Relaxed structures from a DFT study of the gas-phase oxidative addition MoHCp(CO)2 + H2 → MoH3Cp(CO)2

They can include metastable forms and fragments. Learned potentials proposed many of the starting structures.

A free molecule (7 C, 8 H, 1 Mo and 2 O atoms, singlet), relaxed in ωB97X-D3(BJ):
18
pbc="F F F"
Mo 0.144 0.478 -0.476
C -1.102 0.27 1.487
H -1.552 1.124 1.99
C -1.724 -0.536 0.493
H -2.73 -0.404 0.101
C -0.799 -1.545 0.102
H -0.987 -2.328 -0.632
C 0.403 -1.373 0.86
H 1.283 -2.013 0.828
C 0.207 -0.241 1.714
H 0.926 0.151 2.433
C 0.719 -0.379 -2.201
O 1.021 -0.873 -3.187
C 1.981 1.244 -0.191
O 3.016 1.693 -0.009
H 0.551 1.621 -1.654
H -0.269 2.082 -0.177
H -1.088 1.029 -1.482

An intermediate (7 C, 8 H, 1 Mo and 2 O atoms, singlet), relaxed in ωB97X-D3(BJ):
18
pbc="F F F"
Mo 0.617 -0.038 -0.243
C -0.936 0.76 1.287
H -0.63 1.204 2.234
C -1.182 1.468 0.076
H -1.078 2.543 -0.07
C -1.583 0.527 -0.91
H -1.84 0.759 -1.943
C -1.592 -0.767 -0.316
H -1.893 -1.693 -0.804
C -1.191 -0.622 1.05
H -1.132 -1.419 1.79
C 2.119 0.205 0.981
O 2.979 0.376 1.729
C 1.432 -1.835 -0.299
O 1.9 -2.886 -0.302
H 1.604 1.331 -0.491
H 1.203 0.486 -1.853
H 1.204 -0.399 -1.918

A free molecule (7 C, 8 H, 1 Mo and 2 O atoms, singlet), relaxed in ωB97X-D3(BJ):
18
pbc="F F F"
Mo -0.493 0.069 0.41
C 1.783 -0.411 0.146
H 2.434 -0.601 0.998
C 1.044 -1.394 -0.578
H 1.034 -2.464 -0.374
C 0.341 -0.737 -1.626
H -0.298 -1.213 -2.368
C 0.645 0.653 -1.544
H 0.273 1.427 -2.214
C 1.539 0.856 -0.452
H 1.973 1.807 -0.144
C -2.367 -0.533 0.279
O -3.446 -0.909 0.18
C -0.869 1.467 1.751
O -1.053 2.287 2.532
H -1.484 1.284 -0.232
H -0.114 -0.242 2.024
H -0.942 -1.345 1.212
